a free-standing (111) film of 5 cation layers cut from polar orthorhombic (Pca21) HfO2, polar axis c, at -3% biaxial strain, bare, faces named by its polarization as cut
functional: PBEsol on r2SCAN+rVV10 geometries
remark: not checked against measurements; the film left that phase as it relaxed, and what it became depends on the search
slab excess energy over the equally strained bulk, divided by the combined area of both faces: 1.129 J m-2
E$_{rel}$ (ref. bulk m-phase, P21/c, at zero strain): 441.1 meV per cation
vacuum level difference between the polar faces (positive minus negative): -0.01 eV